DFT results

[r²SCAN+rVV10] Hg2AuInS4 [I-42m, No. 121]: Im ε_inter at ħω = 0.5 eV = 4.4, Im ε_inter at ħω = 0.75 eV = 3.9, Im ε_inter at ħω = 1 eV = 3.6, Im ε_inter at ħω = 1.25 eV = 3.5, Im ε_inter at ħω = 1.5 eV = 3.5, Im ε_inter at ħω = 2 eV = 4.5
[DFT-r2SCAN] CaAuAl [Pnma, No. 62]: elastic shear modulus = 32.0 GPa, Young's modulus of elasticity = 84.0 GPa, Poisson's ratio = 0.31, mass density = 6.88 g/cm^3, incompressibility K = 74.3 GPa, universal anisotropy index (5G_V/GR + KV/KR − 6) = 0.75
[DFT-r2SCAN] Li3Mg4Cu [P4/mmm, No. 123]: real relative permittivity (n² − k²) at 633 nm = -20, imaginary permittivity ε″ at 633 nm = 18
[DFT-r2SCAN] Na3PaNb2N6 [C2/m]: r2SCAN Eg w/o SOC = 1.51 eV
[DFT-r2SCAN] LaYRhGe [Amm2, No. 38]: average Bader volume per La atom = 23.7 Å³, average Bader volume per Y atom = 17.2 Å³, average Bader volume per Rh atom = 27.4 Å³, average Bader volume per Ge atom = 27.6 Å³
[DFT-r2SCAN] KBa2IO6 [R-3, No. 148]: conduction-band effective mass = 0.66 m_0
[DFT-r2SCAN] HfVPd6 [P6_3/mmc, No. 194]: largest sphere-integrated spin magnetic moment = 1.79 Bohr magnetons, average spin splitting within 1 eV below the valence band maximum = 0.023 eV, mean spin splitting ⟨ΔEs⟩ of the empty bands (lowest 1 eV) = 0.044 eV, maximum current spin polarization = 0.0 %, energy of the lowest competing magnetic order relative to the lowest altermagnetic order = 8.2 meV per magnetic atom
[r²SCAN+rVV10 shifted to the HSE06 gap] CeBr3Cl [C2/m]: calculated E_onset − Eg = 0.07 eV, threshold energy for direct absorption of 10 per micrometer = 2.12 eV, linear absorption coefficient (direct transitions, 589 nm) = 9.0 per μm, theoretical maximum power conversion efficiency of a 0.5 μm thick solar cell from direct absorption = 22.6 %
[DFT-HSE06] NOF [P2_12_12_1, No. 19]: calculated band gap = 4.91 eV
[r²SCAN+rVV10] RbPtNpS3 [Cmcm, No. 63]: normalized first moment of the occupied Np 5f projected density of states about EF = -0.88 eV, S 3p PDOS per atom integrated over occupied states = 4.5, normalized first moment of the occupied S 3p projected density of states about EF = -3.23 eV
[r²SCAN+rVV10] YSc2Sb [Cmcm, No. 63]: formation enthalpy = -0.69 eV/atom
[r²SCAN+rVV10] TiSe2 [P63mc]: average Bader volume per Ti atom = 9.5 Å³, average Bader volume per Se atom = 28.9 Å³